{"formula": "tetragonal BaAgCuSiS4", "sg": "I-4", "xc": "HSE", "ΔE_f [eV/atom]": -1.06}
{"formula": "trigonal CH2BPS", "sg": "P3m1", "xc": "r2SCAN+rVV10", "ΔE_f [eV/atom]": -0.13}
{"formula": "rhombohedral Sr6Cd2As2S5", "sg": "R-3m", "xc": "r²SCAN", "ΔE_f [eV/atom]": -1.90}
{"formula": "Li3NbS4", "sg": "I41/amd", "xc": "r2SCAN+rVV10", "ΔE_f [eV/atom]": -1.36}
{"formula": "Y2Si2O7", "sg": "Pnma", "xc": "HSE", "ΔE_f [eV/atom]": -3.37}
{"formula": "tetragonal intermetallic CaPd9Hg2", "sg": "I4/mmm", "xc": "r²SCAN", "ΔE_f [eV/atom]": -0.28}
{"formula": "HgCd2Se3", "sg": "Cc", "xc": "r2SCAN+rVV10", "ΔE_f [eV/atom]": -0.56}
{"formula": "YCuMg2S4", "sg": "Cmcm", "xc": "r²SCAN", "ΔE_f [eV/atom]": -1.58}
{"formula": "monoclinic ordered In0.5Al0.5Cl2", "sg": "P2_1/c", "xc": "r²SCAN", "ΔE_f [eV/atom]": -1.57}
{"formula": "triclinic Zr3O3N2", "sg": "P-1", "xc": "r²SCAN", "ΔE_f [eV/atom]": -2.88}
{"formula": "orthorhombic KGe2N3", "sg": "Cmc2_1", "xc": "r²SCAN", "ΔE_f [eV/atom]": -0.27}
{"formula": "gamma-InSe", "sg": "R3m", "xc": "r2SCAN+rVV10", "ΔE_f [eV/atom]": -0.65, "observed": "formation enthalpy -118 kJ/mol, or -0.6115 eV/atom (rhombohedral, 298 K)"}
{"formula": "Zn2TiO4", "sg": "Imma", "xc": "HSE", "ΔE_f [eV/atom]": -2.23, "observed": "Zn2TiO4 (spinel, Fd-3m): formation enthalpy -1652.1 kJ/mol (298.15 K)"}
{"formula": "monoclinic lithium cadmium indium sulfide LiCd2InS4", "sg": "C2/m", "xc": "HSE06+D3", "ΔE_f [eV/atom]": -0.85}
{"formula": "tetragonal LiCu2AsS4", "sg": "I-42m", "xc": "HSE", "ΔE_f [eV/atom]": -0.52}
{"formula": "KZr2O2N", "sg": "R-3m", "xc": "r²SCAN", "ΔE_f [eV/atom]": -2.41}
{"formula": "rhombohedral intermetallic CoPt3Cu", "sg": "R3m", "xc": "r²SCAN", "ΔE_f [eV/atom]": -0.12}
{"formula": "monoclinic scandium hafnium titanium nitride ScHf6TiN10", "sg": "Cm", "xc": "r²SCAN", "ΔE_f [eV/atom]": -1.91}
{"formula": "rhombohedral tantalum gold carbide Ta3Au2C2", "sg": "R-3m", "xc": "r²SCAN", "ΔE_f [eV/atom]": -0.48}
{"formula": "orthorhombic Nb2MoCN2", "sg": "Amm2", "xc": "GGA-PBEsol", "ΔE_f [eV/atom]": -0.93}
{"formula": "rhombohedral intermetallic TbZr2Co9", "sg": "R-3m", "xc": "r²SCAN", "ΔE_f [eV/atom]": -0.16}
{"formula": "monoclinic AgCuSiSe3", "sg": "Cc", "xc": "HSE", "ΔE_f [eV/atom]": -0.39}
{"formula": "rhombohedral LiCa3YMg3SeS7", "sg": "R3m", "xc": "r²SCAN", "ΔE_f [eV/atom]": -2.04}
{"formula": "rhombohedral barium aluminum selenide Ba2AlSe3", "sg": "R-3c", "xc": "r2SCAN+rVV10", "ΔE_f [eV/atom]": -1.82}
{"formula": "hexagonal yttrium gold aluminum oxide Y2AuAlO5", "sg": "P-6m2", "xc": "r²SCAN", "ΔE_f [eV/atom]": -3.04}
{"formula": "monoclinic lanthanum bismuth oxide La3BiO3", "sg": "C2/m", "xc": "r²SCAN", "ΔE_f [eV/atom]": -3.04}
{"formula": "Ag2WSe4", "sg": "I-42m", "xc": "r2SCANh", "ΔE_f [eV/atom]": -0.30}
{"formula": "tetragonal ZnIn2GeN4", "sg": "I-4", "xc": "r²SCAN", "ΔE_f [eV/atom]": -0.18}
{"formula": "rhombohedral rubidium scandium telluride RbScTe2", "sg": "R-3m", "xc": "r2SCAN+rVV10", "ΔE_f [eV/atom]": -1.47}
{"formula": "RbHf4N5", "sg": "R-3m", "xc": "r2SCAN+rVV10", "ΔE_f [eV/atom]": -1.76}
{"formula": "orthorhombic erbium rhodium germanide Er3Rh2Ge3", "sg": "Cmcm", "xc": "r²SCAN", "ΔE_f [eV/atom]": -1.05}
{"formula": "monoclinic La11TcTe12S6", "sg": "Cm", "xc": "r2SCANh", "ΔE_f [eV/atom]": -1.95}